Formula; Space group; System; Method; Remark; Result
Al2B2N3P; Amm2; -; HSE06@PBE; doubtful: the step to a band edge, which was taken from another method's bands, may not hold here; calculated minimum direct band gap 1.423 eV
TiSn3S4Te4; C2/m; shear strain of +1.8% between the [100] and [010] directions; DFT-r2SCAN; -; "density of electronic states g(E) within roughly 0.4 eV on either side of the Fermi level 0.341 states/eV per atom; strain energy per atom 0.676 meV atom⁻¹; shear component of the stress tensor 0.431 GPa"